DFT results

Q: What does r²SCAN give for V3Ru4Ga (Pmmm)?
A: The mean Bader charge (V) is 1.15 e, the mean Bader charge (Ru) is -0.96 e and the mean Bader charge (Ga) is 0.41 e.

Task: estimate the r2SCAN+rVV10 result for the thallium phosphide TlP2 (P21/c).
Answer: mean Bader charge (Tl) 0.36 e and mean Bader charge (P) -0.18 e

Q: What does r²SCAN give for intermetallic Ca3Ag3Sn (C2/m)?
A: The mean Bader charge (Ca) is 1.38 e, the mean Bader charge (Ag) is -1.11 e and the mean Bader charge (Sn) is -0.79 e.

Task: estimate the r²SCAN result for the molybdenum manganese boride MoMn2B4 (Immm).
Answer: mean Bader charge (Mo) 1.06 e, mean Bader charge (Mn) 0.72 e and mean Bader charge (B) -0.63 e

Task: estimate the r2SCAN+rVV10 result for HI8 (P-1).
Answer: mean Bader charge (H) 0.11 e and mean Bader charge (I) -0.01 e

Task: estimate the r2SCAN+rVV10 result for CsAgCeCl6 (P-31c).
Answer: mean Bader charge (Cs) 0.90 e, mean Bader charge (Ag) 0.66 e, mean Bader charge (Ce) 2.22 e and mean Bader charge (Cl) -0.63 e

Task: estimate the r²SCAN result for intermetallic Ru3Rh (Pmmn).
Answer: mean Bader charge (Ru) 0.07 e and mean Bader charge (Rh) -0.21 e

Task: estimate the r²SCAN result for intermetallic Sr2CuSn6 (Amm2).
Answer: mean Bader charge (Sr) 1.36 e, mean Bader charge (Cu) -0.43 e and mean Bader charge (Sn) -0.38 e